DFT results

Crystal, Case, Functional, Remark, Result
clean W(110) surface, "triisobutylaluminium adsorbed on a full inhibitor layer of aniline (bound by aniline → C6H6N* + ½ H2; 2.7 per nm²), 1.48 nm² supercell", transition-state theory on optB88-vdW//r2SCAN+rVV10, not checked against measurements; with estimated vibrations, "Arrhenius activation energy Ea,des for desorption of the intact molecule, T = 250 °C 1.63 eV; log10 of the first-order rate constant for molecular desorption in s⁻¹ at 150 °C 1.2; log10 of the first-order rate constant for molecular desorption in s⁻¹ at 250 °C 5.0; log10 of the first-order rate constant for molecular desorption in s⁻¹ at 350 °C 7.5"
amorphous HfO2 surface bearing 6.7 OH groups per nm², "reaction O-[C3H9Si]* + GaCl3 → O-GaCl2* + [C3H9Si]Cl at a full inhibitor layer of (dimethylamino)trimethylsilane (bound by SiMe3(NMe2) + H* → SiC3H9* + C2H7N; 2.5 per nm²), 1.19 nm² supercell", HSE06-D3(BJ)//r2SCAN+rVV10, not checked against measurements; one patch of a glass that a learned potential made, "ETS relative to the separated reactants -0.04 eV; barrier height measured from the adsorbed state 2.03 eV; adsorbed-product state energy with respect to the isolated reactants -1.54 eV; reaction energy including product desorption, relative to the separated reactants -1.10 eV"
clean TiN (100) facet, "reaction MoO2Cl2 → MoO2Cl* + Cl* at a full inhibitor layer of benzaldehyde (bound by benzaldehyde → benzaldehyde*; 2.2 per nm²), less one molecule per cell,, 1.78 nm² supercell, gas pressure 10 Pa", transition-state theory on optB88-vdW//r2SCAN+rVV10, not checked against measurements; with estimated vibrations, "Arrhenius activation energy for reaction from the adsorbed state (400 °C) 1.05 eV; log10 k_fwd (k_fwd in s⁻¹, adsorbed reactant) at 400 °C 5.4; log kb (base 10, backward reaction, s⁻¹) at 400 °C 11.0; log10(forward TOF / s⁻¹) at 400 °C, without the back reaction 4.1"
clean Ru(0001) surface, "H2 adsorbed on a full inhibitor layer of benzaldehyde (bound by benzaldehyde → C7H5O* + ½ H2; 2.5 per nm²), 1.57 nm² supercell", rev-vdW-DF2//r2SCAN+rVV10, r2SCAN+rVV10 missed its lab check on layers' densities and losses; includes a rearrangement of the surface, "molecular E_ads, negative for exothermic adsorption -0.04 eV"
clean Mo(110) surface, "reaction Mo(cht)(CO)3 → Mo(cht)(CO)2* + CO* (Mo(cht)(CO)3 = tricarbonyl(cycloheptatriene)molybdenum) at a full inhibitor layer of acetic acid (bound by AcOH → C2H3O* + O* + ½ H2; 3.9 per nm²), 1.54 nm² supercell, gas pressure 10 Pa", transition-state theory on rev-vdW-DF2//r2SCAN+rVV10, "not checked against measurements; a spectator ligand has slipped on or left its metal; a structure isn't fully relaxed; from a constrained structure, not a true saddle; the top may be a constrained point on the way into the layer; with estimated vibrations", "log kb (base 10, backward reaction, s⁻¹) at 250 °C 2.8"
bare Cu(111), "reaction C12H28NSi* + H2 → SiMe2(nOct)(NMe2) + H* at a full inhibitor layer of (dimethylamino)dimethyl(octyl)silane (bound by SiMe2(nOct)(NMe2) → SiC12H28N* + ½ H2; 1.3 per nm²), 1.48 nm² cell", r2SCAN+rVV10, this method missed its lab check on layers' densities and losses, "adsorbed-product state energy with respect to the isolated reactants -0.88 eV; reaction energy including product desorption, relative to the separated reactants 0.71 eV; energy required to desorb the gaseous product 1.59 eV"
amorphous SiO2 surface bearing 4.1 OH groups per nm², "dicarbonyl(cyclopentadienyl)cobalt adsorbed on a full inhibitor layer of acetic acid (bound by AcOH + OH* → C2H3O2* + H2O; 3.4 per nm²), less one molecule per cell,, 1.45 nm² supercell", optB88-vdW//r2SCAN+rVV10, not checked against measurements; one patch of a glass that a learned potential made; the slab has a lower form, "molecular E_ads, negative for exothermic adsorption -0.81 eV"
"bare cubic TaN(100), distorted", "reaction HfCp(NMe2)3 → Hf(C5H5)(NMe2)2* + NMe2* (HfCp(NMe2)3 = (cyclopentadienyl)tris(dimethylamido)hafnium), 1.54 nm² supercell, gas pressure 10 Pa", transition-state theory on rev-vdW-DF2//r2SCAN+rVV10, this method missed its lab check on sticking probabilities; a structure isn't fully relaxed; includes a rearrangement of the surface; its electronic state is in doubt; the ideal slab's distortion is peculiar to this cell, "Arrhenius activation energy for reaction from the adsorbed state (250 °C) 0.54 eV; log10 k_fwd (k_fwd in s⁻¹, adsorbed reactant) at 250 °C 8.1"
amorphous Al2O3 surface bearing 7.2 OH groups per nm², "reaction [C6H5N]H* + MoO2(acac)2 → [C6H5N]MoO2(acac)* + Hacac (MoO2(acac)2 = bis(acetylacetonato)dioxomolybdenum) at a full inhibitor layer of aniline (bound by aniline + OH* → C6H6N* + H2O; 4.5 per nm²), less one molecule per cell,, 1.11 nm² supercell, gas pressure 10 Pa", transition-state theory on r2SCAN+rVV10, not checked against measurements; crowded by its periodic images; one patch of a glass that a learned potential made; the slab has a lower form; with estimated vibrations, "Arrhenius activation energy for reaction from the adsorbed state (250 °C) 1.47 eV; log10 A (s⁻¹), reaction from the adsorbed state, 250 °C 10.3; log10 k_fwd (k_fwd in s⁻¹, adsorbed reactant) at 250 °C -3.8"